DFT results

Crystal  Symmetry  System  Functional  Remark  Result
PtSnV2Se8  C2/m  sheet, 2 layers  rVV10  doubtful: the cells may differ in a second way, such as a distortion that only some of them made, so their differences needn't come from the stated change  mean nearest-neighbor separation 2.528 Å; separation of the outermost nuclei along the surface normal 9.325 Å; avg. interlayer spacing 5.918 Å
MoZnInF₆(112̄0)  P312  11.0 Å thick  HSE  -  mean nearest-neighbor separation 2.062 Å; slab thickness d between the centres of the outermost atoms 10.27 Å; smallest interatomic separation 1.867 Å
Sc5SiS5  C2/m  (100) surface, 16.5 Å film  r²SCAN  -  mean nearest-neighbor separation 2.555 Å; slab thickness d between the centres of the outermost atoms 15.18 Å; smallest interatomic separation 2.455 Å
Zr₂BTe(112̄0)  P6₃/mmc  3.6 Å thick  GGA-PBEsol  -  mean nearest-neighbor separation 2.422 Å; slab thickness d between the centres of the outermost atoms 3.590 Å; smallest interatomic separation 2.246 Å
Ba₂AuP  -  thin (110)-oriented layer, thickness ≈ 8 Å, indices referred to the ordered cell, As substituted for the outermost P  GGA-PBEsol  -  mean nearest-neighbor separation 3.313 Å; minimum distance d_min from a substitution site to any atom in the rest of the slab 3.332 Å
MgLaAu2Zn2  P-3m1  (10-10) surface, 3.9 Å film  r²SCAN  -  mean nearest-neighbor separation 2.735 Å; slab thickness d between the centres of the outermost atoms 2.942 Å; smallest interatomic separation 2.571 Å
UO3  P212121  (100) surface, 5.2 Å film  HSE  -  mean nearest-neighbor separation 1.870 Å; slab thickness d between the centres of the outermost atoms 5.602 Å; smallest interatomic separation 1.745 Å
Au₂In₃  -  thin (0001)-oriented layer, approx. thickness 13 Å, Pd instead of the outermost In  GGA-PBEsol  -  mean nearest-neighbor separation 2.658 Å; separation of the outermost nuclei along the surface normal 9.528 Å; minimum distance d_min from a substitution site to any atom in the rest of the slab 2.638 Å
La₂Zr₃Zn₂  -  thin (112̄0)-oriented layer, thickness ≈ 8 Å, indices referred to the ordered cell, Lu substituted for the outermost La  GGA-PBEsol  -  mean nearest-neighbor separation 2.894 Å; separation of the outermost nuclei along the surface normal 5.213 Å; minimum distance d_min from a substitution site to any atom in the rest of the slab 3.074 Å
chalcopyrite BeGeN₂(110)  -  5.9 Å thick  HSE  -  mean nearest-neighbor separation 1.696 Å; slab thickness d between the centres of the outermost atoms 4.447 Å; smallest interatomic separation 1.612 Å
Sr₂TeBr₂(112̄0)  P3̄m1  4.7 Å thick  HSE  -  mean nearest-neighbor separation 2.983 Å; slab thickness d between the centres of the outermost atoms 2.917 Å; smallest interatomic separation 2.926 Å
ZrTa₂N(100)  P4/nmm  6.6 Å thick  r²SCAN  -  mean nearest-neighbor separation 2.286 Å; slab thickness d between the centres of the outermost atoms 4.987 Å; smallest interatomic separation 1.952 Å
InGaTe₂(101)  I4/mcm  5.2 Å thick  GGA-PBEsol  -  mean nearest-neighbor separation 2.763 Å; slab thickness d between the centres of the outermost atoms 3.315 Å; smallest interatomic separation 2.636 Å
La2Ni2Ga  C2/c  (010) surface, 11.0 Å film  r²SCAN  -  mean nearest-neighbor separation 2.607 Å; slab thickness d between the centres of the outermost atoms 9.833 Å; smallest interatomic separation 2.332 Å
LaBiO4  C2/c  (001) surface, 8.3 Å film  HSE  -  mean nearest-neighbor separation 2.109 Å; slab thickness d between the centres of the outermost atoms 7.469 Å; smallest interatomic separation 1.990 Å
MnAlSi(001)  P4/nmm  17.1 Å thick  GGA-PBEsol  -  mean nearest-neighbor separation 2.447 Å; slab thickness d between the centres of the outermost atoms 14.98 Å; smallest interatomic separation 2.392 Å
PdNi₅(101̄0)  P6̄2m  11.3 Å thick  GGA-PBEsol  -  mean nearest-neighbor separation 2.416 Å; slab thickness d between the centres of the outermost atoms 9.837 Å; smallest interatomic separation 2.337 Å
Na₂PtTe₂(010)  Cmc2₁  11.4 Å thick  r²SCAN  -  mean nearest-neighbor separation 2.820 Å; slab thickness d between the centres of the outermost atoms 11.28 Å; smallest interatomic separation 2.633 Å
Mg₂Pd₄Sn₃(110)  C2/m  7.8 Å thick  r²SCAN  -  mean nearest-neighbor separation 2.668 Å; slab thickness d between the centres of the outermost atoms 6.607 Å; smallest interatomic separation 2.551 Å
TlO₃Cl(112̄0)  R3m  8.9 Å thick  r²SCAN  -  mean nearest-neighbor separation 1.777 Å; slab thickness d between the centres of the outermost atoms 8.120 Å; smallest interatomic separation 1.486 Å
Ni₃AgSn₂Sb(010)  Cm  8.2 Å thick  r²SCAN  -  mean nearest-neighbor separation 2.527 Å; slab thickness d between the centres of the outermost atoms 6.674 Å; smallest interatomic separation 2.443 Å
Au₈In₂Ge(001)  Immm  5.9 Å thick  r²SCAN  -  mean nearest-neighbor separation 2.761 Å; slab thickness d between the centres of the outermost atoms 4.416 Å; smallest interatomic separation 2.677 Å
YTlGeBr6  P312  (11-20) surface, 7.2 Å film  HSE  -  mean nearest-neighbor separation 2.673 Å; slab thickness d between the centres of the outermost atoms 6.483 Å; smallest interatomic separation 2.442 Å
Pt₂NiGe₄(112̄0)  R3̄m  7.8 Å thick  r²SCAN  -  mean nearest-neighbor separation 2.404 Å; slab thickness d between the centres of the outermost atoms 6.394 Å; smallest interatomic separation 2.305 Å
Ag₃BrI₂(010)  Imm2  13.5 Å thick  r²SCAN  -  mean nearest-neighbor separation 2.738 Å; slab thickness d between the centres of the outermost atoms 11.60 Å; smallest interatomic separation 2.673 Å
ScTlGeBr₆(112̄0)  P312  7.0 Å thick  HSE  -  mean nearest-neighbor separation 2.601 Å; slab thickness d between the centres of the outermost atoms 6.216 Å; smallest interatomic separation 2.446 Å
USbSe(100)  P4/nmm  6.1 Å thick  GGA-PBEsol  -  mean nearest-neighbor separation 2.870 Å; slab thickness d between the centres of the outermost atoms 4.458 Å; smallest interatomic separation 2.765 Å
BaMg  -  (101) film, about 12 Å thick, with La for the outermost Ba  GGA-PBEsol  -  mean nearest-neighbor separation 3.449 Å; separation of the outermost nuclei along the surface normal 8.677 Å; minimum distance d_min from a substitution site to any atom in the rest of the slab 3.321 Å
HfTi₂VO₈(010)  Immm  9.8 Å thick  r²SCAN  -  mean nearest-neighbor separation 1.889 Å; slab thickness d between the centres of the outermost atoms 9.062 Å; smallest interatomic separation 1.695 Å
Ti₄GaAlN₂(112̄0)  P6̄m2  4.5 Å thick  r²SCAN  -  mean nearest-neighbor separation 2.162 Å; slab thickness d between the centres of the outermost atoms 2.879 Å; smallest interatomic separation 1.929 Å
FePt₅(101̄0)  P6̄2m  8.2 Å thick  r²SCAN  -  mean nearest-neighbor separation 2.642 Å; slab thickness d between the centres of the outermost atoms 6.724 Å; smallest interatomic separation 2.616 Å
MgZn₃O₄(010)  P2₁/m  6.0 Å thick  r²SCAN  -  mean nearest-neighbor separation 1.991 Å; slab thickness d between the centres of the outermost atoms 4.580 Å; smallest interatomic separation 1.971 Å